With r²SCAN+rVV10 and r²SCAN, we obtain for Ba$_{6}$SeS$_{5}$ [C2/m] a strongest infrared line of 154 cm-1, a strongest infrared line's intensity of 1075 km/mol, a total infrared intensity of 4095 km/mol and a highest polar longitudinal frequency of 250 cm-1.
Calculations on spherocobaltite (cobalt(II) carbonate) with r²SCAN+U and HSE06 yield a strongest infrared line of 1405 cm-1, a strongest infrared line's intensity of 3188 km/mol, a total infrared intensity of 3964 km/mol and a highest polar longitudinal frequency of 1574 cm-1.
With r²SCAN+rVV10 and r²SCAN, we obtain for Ga$_{2}$S$_{3}$ (gallium sesquisulfide) [I4$_{1}$md] a strongest infrared line of 275 cm-1, a strongest infrared line's intensity of 546 km/mol, a total infrared intensity of 1379 km/mol and a highest polar longitudinal frequency of 414 cm-1. When Ga2S3 (γ, F-43m) is measured, the zone-centre LO phonon is 10.8 THz (298 K, infrared reflectivity).
Calculations on In2Se3 [Imm2] with r²SCAN+rVV10 and r²SCAN yield a strongest infrared line of 173 cm-1, a strongest infrared line's intensity of 296 km/mol, a total infrared intensity of 881 km/mol and a highest polar longitudinal frequency of 255 cm-1.